alpha-cristobalite silica, +2.4% biaxial strain in (001), no Poisson relaxation
functional: HSE06@PBE
computed bandgap: 7.20 eV
measured: unstrained SiO2 (phase not stated): band gap 9.0 eV (indirect)

BaMnO3 (R3m), +4.5% biaxial strain in the (0001) plane
functional: HSE06
computed bandgap: 3.05 eV